wurtzite AlN (P63mc), Ge on Al's site, charge 0, spin 1/2, about Cs symmetry, nucleus: Al with 4 N at 1.89 to 1.90 Å, 5.22 Å from the atom with the most spin, mean of 2 alike
functional: HSE06
remark: this charge is never the stable one; the isotropic part lacks core polarization
aluminum-27 A-tensor principal value closest to zero: 10.2 MHz
intermediate-magnitude principal value of the ²⁷Al hyperfine tensor: 10.4 MHz
largest-magnitude principal value of the ²⁷Al hyperfine tensor: 11.5 MHz